DFT results

Task: estimate the r2SCAN result for Li8Sb2Te (Immm).
Answer: per-atom electron population of the occupied Sb(5s) states 1.6, Sb 5s-band center vs. VBM (occupied states) -8.59 eV, per-atom electron population of the occupied Sb(5p) states 4.9, Sb 5p-band center vs. VBM (occupied states) -1.63 eV, per-atom electron population of the occupied Te(5s) states 1.8 and Te 5s-band center vs. VBM (occupied states) -11.36 eV

Task: estimate the r²SCAN+rVV10 result for AgTeSe4 (No. 13).
Answer: mean Bader atomic volume of silver 21.7 Å3, mean Bader atomic volume of tellurium 29.9 Å3 and mean Bader atomic volume of selenium 27.6 Å3